Simulation summary

Tl3GeO6 (#36) by r2SCAN => net magnetic moment 0.00 μB/atom
MgFe3Al2Si2N8 (#81) by r2SCAN (remark: the magnetic order is undecided) => net magnetic moment 0.25 μB/atom
Li2PdAu (#123) by r2SCAN => net magnetic moment 0.00 μB/atom
Tl2Ba2Pb2Mg3Ge4S16 (#122) by HSE06 => net magnetic moment 0.00 μB/atom
ordered K2AgIn0.5Al0.5As2 (#23) by r²SCAN+rVV10 => net magnetic moment 0.00 μB/atom
BiSc2Te2 (#166) by r2SCAN => net magnetic moment 0.00 μB/atom
Li2BaTe2 (#62) by r2SCAN => net magnetic moment 0.00 μB/atom
Sm2GeO5 (#14) by r2SCAN (remark: 4f moments left out) => net magnetic moment 0.00 μB/atom
HfZr2Ta2O11 (#52) by r2SCAN => net magnetic moment 0.00 μB/atom
PtI2 (#53) by r2SCAN => net magnetic moment 0.00 μB/atom
CuCoSe2S2 (#14) by r2SCAN (remark: the magnetic order is undecided) => net magnetic moment 0.05 μB/atom
ScBi (#194) by r2SCAN => net magnetic moment 0.00 μB/atom
Ca2V2O7 (#62) by r²SCAN+U => net magnetic moment 0.00 μB/atom
ZnGa2 (P-3m1) by r²SCAN+rVV10 => net magnetic moment 0.00 μB/atom
CuAl2 (Immm) by r2SCAN => net magnetic moment 0.00 μB/atom
ZrNbO3N (#2) by r2SCAN => net magnetic moment 0.00 μB/atom
ScMg9N2 (R3m) by r2SCAN => net magnetic moment 0.00 μB/atom
HgBe3Te4 (#121) by r²SCAN+rVV10 => net magnetic moment 0.00 μB/atom
NaCl-type CdS by HSE06 => net magnetic moment 0.00 μB/atom
NbMo3N2 (#99) by PBEsol => net magnetic moment 0.00 μB/atom
brannerite-type MnV2O6 (C2/m) by r2SCAN (remark: the magnetic order is undecided) => net magnetic moment 0.00 μB/atom
YFeB2 (#62) by r2SCAN => net magnetic moment 0.00 μB/atom
V3B7 (#175) by r2SCAN => net magnetic moment 0.00 μB/atom
Be4AlAsSe4 (I-4) by r2SCAN => net magnetic moment 0.00 μB/atom